Computed values

At the r2SCAN level, an isolated 1.75 nm thick (100) slab of cobalt monosilicide (CoSi) in P2_13 (32 atomic layers, Co/Si termination on both surfaces, each cut 0.87 Å above the next Co/Si layer, ordered N adlayer on the top surface at 5.2 atoms/nm², T = 300 K, transport along the higher-conductance in-plane <100> direction, projected onto atomic spheres) (remark: magnetic here, unlike the bulk, perhaps spuriously; functionals differ widely on its moments) shows a fraction of the ballistic conductance carried by layer 18 from the top (Si) of 0.2 %, a fraction of the ballistic conductance carried by layer 19 from the top (Si) of 0.2 %, a fraction of the ballistic conductance carried by layer 20 from the top (Co) of 3.0 %, a fraction of the ballistic conductance carried by layer 21 from the top (Co) of 5.1 %, a fraction of the ballistic conductance carried by layer 22 from the top (Si) of 0.3 % and a fraction of the ballistic conductance carried by layer 23 from the top (Si) of 0.3 %.

According to r2SCAN, an isolated 0.56 nm thick (100) slab of palladium monosilicide (PdSi) in Pnma (atomic layers: 8, termination: Si on Pd (both surfaces), as-cut outer layer spacing: 0.97 Å, temperature: 300 K, current direction: [010], projection: atomic spheres) has a fraction of the ballistic conductance carried by layer 1 from the top (Si) of 8.2 %, a fraction of the ballistic conductance carried by layer 2 from the top (Pd) of 17.2 %, a fraction of the ballistic conductance carried by layer 3 from the top (Pd) of 17.6 % and a fraction of the ballistic conductance carried by layer 4 from the top (Si) of 7.0 %.